Computed values

iron-doped Hf0.5Zr0.5O2 in the polar Pca2_1 phase, Fe on 18.8% of cation sites with compensating V_O on 4.69% of O sites, zero stress, single Hf13Zr13Fe6O61 SQS cell, homogeneous polarization switching with polar and spacer layers interchanged by r²SCAN (remark: not checked against measurements; an electronic state is unsure) -> energy barrier to polarisation reversal, ΔE_b 53.3 meV per formula unit, ΔE between final and initial polarization states, E_final − E_initial, with dopants kept on their original sites 37.3 meV per formula unit, half of the polarisation reversal 2P_s along the c-axis 39.2 μC/cm²
wurtzite GaN [P63mc], Ge on Ga's site, charge +1, no free-carrier scattering, 1e20 defects/cm³ by r2SCAN + T-matrix and Boltzmann transport (remark: this method missed its lab check on dopants that give free carriers) -> average mass-only phonon-defect scattering rate at 1 THz 8e-05 ns⁻¹, average mass-only phonon-defect scattering rate at 1.5 THz 0.00042 ns⁻¹, average mass-only phonon-defect scattering rate at 2 THz 0.0014 ns⁻¹, average mass-only phonon-defect scattering rate at 3 THz 0.0093 ns⁻¹, average mass-only phonon-defect scattering rate at 4 THz 0.057 ns⁻¹, average mass-only phonon-defect scattering rate at 6 THz 0.24 ns⁻¹
InAl7N8 [Cm], Zr substitutional on In (Zr_In), ordered alloy by DD-RSH-CAM (remark: a lower state may be missing; a further charge may be stable; this method missed its lab check) -> maximum stable charge state 1 e, lowest stable net charge 0.00 e
gas-phase dissociative ionization e⁻ + GeMeCl3 → GeCl3 + CH3⁺ + 2 e⁻ by r2SCAN-D4//ωB97X-D3(BJ) (remark: not checked against measurements) -> thermochemical reaction threshold ΔE(0 K) 13.21 eV
low-density amorphous InGaZnO4 (4.75 g/cm³), Zn atom (neighbours O at 1.91, 1.98, 1.99 and 2.06 Å; nearest metal Ga at 2.85 Å; 4.54 Å from the defect) at an O vacancy (charge +1; the missing O was bonded to 3 In and 1 Ga; nearest metals In at 2.3 Å, Ga at 2.3 Å, In at 2.4 Å, In at 2.5 Å and In at 3.6 Å) by LAK on r2SCAN geometries (remark: not checked against measurements; a learned potential made the glass; the isotropic part lacks core polarization; this form is never the stable one in HSE06) -> isotropic part of the ⁶⁷Zn hyperfine interaction 6.4 MHz, smallest-magnitude principal value of the ⁶⁷Zn hyperfine tensor 5.6 MHz, intermediate-magnitude ⁶⁷Zn A-tensor principal component 5.9 MHz, largest-magnitude principal value of the ⁶⁷Zn hyperfine tensor 7.8 MHz
SiC (4H polytype, (0001) surface, each top Si singly H-terminated), etch step (*C)3SiH + CH3(g) → (*C)3Si• + CH4(g) (CH3• taking H), simulation cell of 0.98 nm² by HSE06-D3(BJ)//r2SCAN+rVV10 with a CCSD(T) cluster correction (remark: not checked against measurements; on the hexagonally stacked one of this polytype's two terraces) -> pre-reaction adsorption energy (negative = favorable) -0.10 eV, E_rxn (non-interacting products minus non-interacting reactants) -0.63 eV, relative energy of the adsorbed product state (separated reactants = 0) -0.73 eV, energy required to desorb the volatile reaction product 0.10 eV
Ta(CO)* → Ta* + CO* step on aluminum-terminated Al3Ta(110) by RPBE//rev-vdW-DF2 (remark: this method puts whole depositions too far uphill) -> energy change of the surface reaction, each species adsorbed on its own 1.19 eV
amorphous TiO2 with 4.1 OH per nm², reaction Ru(tmm)(CO)3 → Ru(tmm)(CO)2* + CO (Ru(tmm)(CO)3 = tricarbonyl(trimethylenemethane)ruthenium) at a full inhibitor layer of butanethiol (bound by BuSH + OH* → C4H9S* + H2O; 2.7 per nm²), 1.46 nm² cell, gas at 10 Pa by transition-state theory on rev-vdW-DF2//r2SCAN+rVV10 (remark: not checked against measurements; one patch of a glass that a learned potential made; with estimated vibrations) -> log10 of the net rate per site in s⁻¹ at 150 °C, ignoring competing reactions -18.6, log10 of the net rate per site in s⁻¹ at 250 °C, ignoring competing reactions -15.2, log10 of the net rate per site in s⁻¹ at 350 °C, ignoring competing reactions -12.9
gas-phase ion-pair formation e⁻ + AlH(NEt2) → AlH⁻ + NEt2⁺ (rearranged) + e⁻ by r2SCAN-D4//ωB97X-D3(BJ) (remark: not checked against measurements) -> thermochemical reaction threshold ΔE(0 K) 7.41 eV
SiFI3 adsorbed on Mo/Si-terminated tetragonal MoSi2(110) by RPBE//rev-vdW-DF2 (remark: the same calculation in rev-vdW-DF2 missed its lab check on binding energies) -> harmonic free energy of adsorption at 10 Pa and 200 °C -0.09 eV, harmonic free energy of adsorption at 10 Pa and 300 °C 0.18 eV, harmonic free energy of adsorption at 10 Pa and 400 °C 0.45 eV
cerium-doped tetragonal-phase Hf0.5Zr0.5O2 (P42/nmc), doping level 6.25% of cation sites, -3% biaxial strain relative to the polar phase's (001) plane, lowest-energy orientation for this phase, one Hf15Zr15Ce2O64 SQS cell by HSE06 on r2SCAN+rVV10 geometries (remark: not checked against measurements) -> top of the occupied states relative to that of the polar orthorhombic Pca2_1 film, anion-aligned -0.12 eV, CBM relative to the polar Pca21 film's CBM, anion-aligned 0.01 eV
SiH3F/Ti5Si3(0001) with mixed Si/Ti termination by r2SCAN+rVV10//rev-vdW-DF2 (remark: the same calculation in rev-vdW-DF2 missed its lab check on binding energies; run without spin, with rev-vdW-DF2's change with spin added; the program warned about an electronic state) -> harmonic free energy of adsorption at 10 Pa and 200 °C -1.47 eV, harmonic free energy of adsorption at 10 Pa and 300 °C -1.21 eV, harmonic free energy of adsorption at 10 Pa and 400 °C -0.95 eV